{"formula": "free pair of neutral selenium and cesium atoms", "case": "head-on impact, CM-frame energies, lowest electronic state obtained", "xc": "scalar-relativistic ωB97M-V", "remark": "not checked against measurements", "distance of closest approach at 1000 eV [angstrom]": 0.683, "distance of closest approach at 3000 eV [angstrom]": 0.4794}
{"formula": "free pair of neutral lithium and carbon atoms", "case": "head-on impact, CM-frame energies, lowest electronic state obtained", "xc": "scalar-relativistic Hartree-Fock", "remark": "not checked against measurements", "distance of closest approach at 1 eV [angstrom]": 1.322, "distance of closest approach at 3 eV [angstrom]": 1.218, "distance of closest approach at 10 eV [angstrom]": 0.964, "distance of closest approach at 30 eV [angstrom]": 0.654, "distance of closest approach at 100 eV [angstrom]": 0.4224, "distance of closest approach at 300 eV [angstrom]": 0.2675}
{"formula": "free pair of neutral cadmium and osmium atoms", "case": "head-on impact, CM-frame energies, lowest electronic state obtained", "xc": "scalar-relativistic LDA", "remark": "not checked against measurements; lacks spin-orbit coupling, which matters here", "distance of closest approach at 1 eV [angstrom]": 2.079, "distance of closest approach at 3 eV [angstrom]": 1.951, "distance of closest approach at 10 eV [angstrom]": 1.745, "distance of closest approach at 30 eV [angstrom]": 1.502, "distance of closest approach at 100 eV [angstrom]": 1.223}
{"formula": "free pair of neutral fluorine and rhenium atoms", "case": "head-on impact, CM-frame energies, lowest electronic state obtained", "xc": "scalar-relativistic CCSD(T)", "remark": "not checked against measurements", "distance of closest approach at 300 eV [angstrom]": 0.695, "distance of closest approach at 1000 eV [angstrom]": 0.4973, "distance of closest approach at 3000 eV [angstrom]": 0.3396}
{"formula": "free pair of neutral aluminum and bromine atoms", "case": "head-on impact, CM-frame energies, lowest electronic state obtained", "xc": "scalar-relativistic MP2", "remark": "not checked against measurements", "distance of closest approach at 1000 eV [angstrom]": 0.4889, "distance of closest approach at 3000 eV [angstrom]": 0.3205}
{"formula": "free pair of neutral boron and cadmium atoms", "case": "head-on impact, CM-frame energies, lowest electronic state obtained", "xc": "scalar-relativistic LDA", "remark": "not checked against measurements", "distance of closest approach at 1000 eV [angstrom]": 0.3912, "distance of closest approach at 3000 eV [angstrom]": 0.2489}
{"formula": "free pair of neutral sulfur and titanium atoms", "case": "head-on impact, CM-frame energies, lowest electronic state obtained", "xc": "scalar-relativistic r²SCAN", "remark": "not checked against measurements", "distance of closest approach at 300 eV [angstrom]": 0.699, "distance of closest approach at 1000 eV [angstrom]": 0.4567, "distance of closest approach at 3000 eV [angstrom]": 0.2986}
{"formula": "free pair of neutral gallium and zirconium atoms", "case": "head-on impact, CM-frame energies, lowest electronic state obtained", "xc": "scalar-relativistic ωB97M-V", "remark": "not checked against measurements", "distance of closest approach at 1000 eV [angstrom]": 0.611, "distance of closest approach at 3000 eV [angstrom]": 0.4314}
{"formula": "free pair of neutral helium and gold atoms", "case": "head-on impact, CM-frame energies, lowest electronic state obtained", "xc": "scalar-relativistic Hartree-Fock", "remark": "not checked against measurements", "distance of closest approach at 1000 eV [angstrom]": 0.3054, "distance of closest approach at 3000 eV [angstrom]": 0.1863}
{"formula": "an isolated pair of neutral N and Co atoms", "case": "lowest electronic state found, head-on collision, by centre-of-mass energy", "xc": "scalar-relativistic CCSD(T)", "remark": "not checked against measurements", "distance of closest approach at 1 eV [angstrom]": 1.247, "distance of closest approach at 3 eV [angstrom]": 1.188, "distance of closest approach at 10 eV [angstrom]": 1.065, "distance of closest approach at 30 eV [angstrom]": 0.901, "distance of closest approach at 100 eV [angstrom]": 0.702, "distance of closest approach at 300 eV [angstrom]": 0.537}
{"formula": "free pair of neutral oxygen and technetium atoms", "case": "head-on impact, CM-frame energies, lowest electronic state obtained", "xc": "scalar-relativistic PBE0", "remark": "not checked against measurements", "distance of closest approach at 1000 eV [angstrom]": 0.4395, "distance of closest approach at 3000 eV [angstrom]": 0.2871}
{"formula": "an isolated pair of neutral B and Ge atoms", "case": "lowest electronic state found, head-on collision, by centre-of-mass energy", "xc": "scalar-relativistic LDA", "remark": "not checked against measurements", "distance of closest approach at 1 eV [angstrom]": 1.405, "distance of closest approach at 3 eV [angstrom]": 1.338, "distance of closest approach at 10 eV [angstrom]": 1.192, "distance of closest approach at 30 eV [angstrom]": 0.979, "distance of closest approach at 100 eV [angstrom]": 0.722, "distance of closest approach at 300 eV [angstrom]": 0.525}
{"formula": "free pair of neutral iron and yttrium atoms", "case": "head-on impact, CM-frame energies, lowest electronic state obtained", "xc": "scalar-relativistic ωB97M-V", "remark": "not checked against measurements", "distance of closest approach at 1000 eV [angstrom]": 0.586, "distance of closest approach at 3000 eV [angstrom]": 0.4067}
{"formula": "neutral Zr atom interacting with a second neutral Zr atom in vacuum", "case": "head-on impact, CM-frame energies, lowest electronic state obtained", "xc": "scalar-relativistic PBE0", "remark": "not checked against measurements", "distance of closest approach at 1 eV [angstrom]": 1.778, "distance of closest approach at 3 eV [angstrom]": 1.712, "distance of closest approach at 10 eV [angstrom]": 1.577, "distance of closest approach at 30 eV [angstrom]": 1.394, "distance of closest approach at 100 eV [angstrom]": 1.146, "distance of closest approach at 300 eV [angstrom]": 0.907}
{"formula": "free pair of neutral copper and zirconium atoms", "case": "head-on impact, CM-frame energies, lowest electronic state obtained", "xc": "scalar-relativistic LDA", "remark": "not checked against measurements", "distance of closest approach at 1 eV [angstrom]": 1.738, "distance of closest approach at 3 eV [angstrom]": 1.648, "distance of closest approach at 10 eV [angstrom]": 1.473, "distance of closest approach at 30 eV [angstrom]": 1.269, "distance of closest approach at 100 eV [angstrom]": 1.023, "distance of closest approach at 300 eV [angstrom]": 0.806}
{"formula": "free pair of neutral beryllium and cobalt atoms", "case": "head-on impact, CM-frame energies, lowest electronic state obtained", "xc": "scalar-relativistic CCSD(T)", "remark": "not checked against measurements; less sure, as one determinant describes the pair poorly", "distance of closest approach at 1 eV [angstrom]": 1.461, "distance of closest approach at 3 eV [angstrom]": 1.342}